Calculations on Hf(C6H5O3)(OH)5²⁻ (aq) (octahedral, singlet, ligand bound by 1 phenolic O; ligand, in any protonation state: maltolate) with ωB97M-V/SMD//B3LYP-D4 with 12 explicit outer waters yield a combined IAO charge of all outer-sphere H2O molecules of -0.73 e.

Calculations on aqueous [Hg(C6H5N3)(H2O)5]²⁺ (octahedral, singlet, ligand bound by 1 ring N, protonated at ring N; ligand, in any protonation state: benzotriazole) with ωB97M-V/SMD//B3LYP-D4 with 12 explicit outer waters yield a combined IAO charge of all outer-sphere H2O molecules of 0.49 e.